Calculated properties

We ran DFT-r2SCAN on LaY$_{3}$O$_{6}$ (Cm, #8) and found that its harmonic average of the effective mass of holes over crystal directions is 1.163 mₑ, its arithmetic mean of the Voigt and Reuss shear moduli is 43.51 GPa, its VRH Young's modulus is 117.9 GPa, its ΔE$_{mix}$ vs. P$\bar{3}$m1 La$_{2}$O$_{3}$ and P$\bar{3}$m1 Y$_{2}$O$_{3}$ is 18.97 meV per atom, its Poisson's ratio (Hill) is 0.355 and its polycrystalline longitudinal elastic wave velocity v$_{l}$ is 5.756 km s⁻¹.
We ran DFT-HSE06 on BaPbSrCaTe$_{4}$ (P2/m, #10) and found that its harmonic average of the effective mass of holes over crystal directions is 0.625 mₑ and its ΔE$_{mix}$ vs. P2/m Ba$_{2}$SrCaTe$_{4}$ and P2/m Pb$_{2}$SrCaTe$_{4}$ is 20.15 meV per atom.
We ran HSE06+D3 on HfSn2S5Se (Cm) (remark: doubtful) and found that its harmonic average of the effective mass of holes over crystal directions is 0.534 mₑ.
We ran SCAN+rVV10 on ScIn$_{2}$N$_{3}$ (P$\bar{3}$m1, #164) and found that its harmonic average of the effective mass of holes over crystal directions is 0.420 mₑ.
We ran DFT-PBEsol on ordered Sr$_{0.5}$Ca$_{0.5}$Al$_{2}$Po$_{4}$ (P422, #89) and found that its harmonic average of the effective mass of holes over crystal directions is 0.152 mₑ, its highest Γ-point phonon frequency of the simulation cell is 323.4 cm^-1, its ΔE$_{mix}$ vs. I422 SrAl$_{2}$Po$_{4}$ and I422 CaAl$_{2}$Po$_{4}$ is 0.101 meV per atom, its arithmetic mean of the Voigt and Reuss shear moduli is 15.62 GPa, its VRH Young's modulus is 39.72 GPa and its Poisson's ratio (Hill) is 0.271.
We ran DFT-HSE06 on ordered ZnAl$_{0.5}$Ga$_{1.5}$Se$_{4}$ (R$\bar{3}$m, #166) and found that its harmonic average of the effective mass of holes over crystal directions is 0.561 mₑ and its ΔE$_{mix}$ vs. Fd$\bar{3}$m ZnGa$_{2}$Se$_{4}$ and Fd$\bar{3}$m ZnAl$_{2}$Se$_{4}$ is 0.920 meV per atom.
When Al4GaInP6 (P1) is calculated with r2SCAN+D3(BJ), the harmonic average of the effective mass of holes over crystal directions is 0.325 mₑ.
We ran DFT (LDA) on a freestanding sheet of GaSe$_{2}$ (P$\bar{1}$, #2) (4L) (remark: doubtful: the gap is so narrow that the bands may be inverted) and found that its harmonic average of the effective mass of holes over crystal directions is 1.033 mₑ.